Computed values

| Compound | Symmetry | System | Theory | Remark | Result |
|---|---|---|---|---|---|
| Zr5Pb3Sn | P63/mcm | r2SCAN structure | HSE06 + Boltzmann transport with a constant mean free path | the same calculation in r2SCAN missed its lab check; so anisotropic that a polycrystal's value can lie far from the mean | Hall carrier concentration n$_{H}$ at 295 K (from the magnitude of the mean R$_{H}$) 4.65 ×10²² cm⁻³; Hall-effect mobility at 295 K per nm of carrier mean free path 0.570 cm²/(V s) |
| clean AlN(10-10) | - | reaction SiH4(g) → SiH3* + H* (dissociative adsorption; SiH3 goes to the Al atom and H to the N atom) at two top atoms that surface each other across a trough (bare Al and bare N), 1.23 nm² cell | ωB97M-V//r2SCAN+rVV10 | not checked against measurements | adsorption energy before reaction, E(adsorbed) − E(separated) -0.57 eV; reaction energy ΔE, separated reactants → product -1.54 eV |
| +2 charged peroxide defect (self-trapped holes) in amorphous InGaZnO$_{4}$ with a low density of 4.75 g cm⁻³ | - | within a few Å of a VBM O site, initial bond lengths: O–Zn 1.91 and 1.98 Å, O–In 2.06 Å | DFT-r2SCAN | a learned potential made the glass; not checked against measurements, and a related check on crystals missed; a single hole may be bound too weakly; one site in one model; the holes would rather be in the valence band | defect correlation energy U_eff 0.48 eV |
| CH$_{3}$C(CH)N* + O* → CH$_{2}$C(CH)N* + OH* step on the (111) surface of Mo | - | - | rev-vdW-DF2 | - | TS C···H distance (bond cleavage) 1.47 Å; hydrogen-oxygen distance in the activated complex (bond being formed) 1.19 Å; ν$_{imag}$ of the transition state (magnitude, slab frozen) 1233 1/cm; net charge on the adsorbate at the saddle point (Bader partitioning) -2.44 e; change in forward activation energy on including zero-point energy -0.13 eV |
| AP-stacked MoS$_{2}$/WS$_{2}$ vdW heterobilayer (bottom → top, AbA CbC) | - | atomic planes listed from the bottom, A/B/C for anions, layers strained to share one in-plane unit cell | DFT (LDA) | not checked against measurements | total energy relative to the AbA BaB configuration 27.56 meV per unit cell; vdW gap d$_{vdW}$ (atomic plane to atomic plane) 3.039 Å; electrostatic potential jump from the vacuum below to the vacuum above 38.0 mV; interlayer C-mode frequency (rigid-layer approximation) 14.7 1/cm; interlayer breathing mode frequency in the rigid-layer approximation 28.2 1/cm |
| Si(100)-(2×1):H with one H per dimer atom | - | reaction [C4H9O3P]H* + Hf(NMe2)4 → [C4H9O3P]Hf(NMe2)3* + HNMe2 (Hf(NMe2)4 = tetrakis(dimethylamido)hafnium) at a full inhibitor layer of butylphosphonic acid (bound by BuPO3H2 + H* → PC4H10O3* + H2; 5.1 per nm²), A = 1.18 nm² per cell | optB88-vdW//r2SCAN+rVV10 | not checked against measurements; from a constrained structure, not a true saddle | energy of the transition state with respect to the separated reactants 3.45 eV; activation energy E$_{a}$ referenced to the adsorbed state 4.43 eV |
| W(110) (clean surface) | - | reaction [C4H10O3P]* + Mo(CO)6 → [C4H10O3P]Mo(CO)5* + CO at a full inhibitor layer of butylphosphonic acid (bound by BuPO3H2 → PC4H10O3* + ½ H2; 5.4 per nm²), less one molecule per cell,, A = 1.48 nm² per cell | rev-vdW-DF2//r2SCAN+rVV10 | not checked against measurements; the reference layer relaxed to a lower form | energy change of reaction from isolated reactants to adsorbed products 1.73 eV |
| bare Ru(0001) | - | reaction MoO2Cl2 → MoOCl2* + O* at a full inhibitor layer of bis(dimethylamino)dimethylsilane (bound by SiMe2(NMe2)2 → SiC6H17N2* + ½ H2; 1.9 per nm²), 1.57 nm² cell | rev-vdW-DF2//r2SCAN+rVV10 | not checked against measurements; the inhibitors move aside, over an unknown barrier | energy change of reaction from isolated reactants to adsorbed products -1.84 eV |